Simulation summary

We ran GGA-PBE on MgZn5O6 (R3) (+2% biaxial strain in the (0001) plane, other dimensions held) and found that its mean electron mass is 0.19 electron masses.

We ran DFT-LDA on monoclinic ScSb$_3$SeTe$_5$ (Pm, #6) and found that its mean electron mass is 0.23 electron masses.

When monoclinic Pb$_3$ZrTi$_2$O$_9$ (Pm, #6) is calculated with GGA-PBEsol (remark: doubtful), the mean electron mass is 0.99 electron masses.

When marcasite FeS$_2$ is calculated with GGA-PBE, the mean electron mass is 1.52 electron masses.

When rhombohedral InAl$_3$P$_2$As$_2$ (R3m, #160) (-2.25% biaxial strain in the (0001) plane) is calculated with GGA-PBE, the mean electron mass is 0.33 electron masses.

We ran rev-vdW-DF2 on monoclinic Pb$_6$S$_3$SeTe$_2$ (C2/m, #12) (remark: doubtful) and found that its mean electron mass is 0.13 electron masses.

When cubic perovskite SnTiO$_3$ (on the lattice of PbTiO3) is calculated with r²SCAN (remark: doubtful), the mean electron mass is 0.70 electron masses.

We ran GGA-PBE on rhombohedral GaCrO$_3$ (R3c, #161) and found that its mean electron mass is 1.85 electron masses.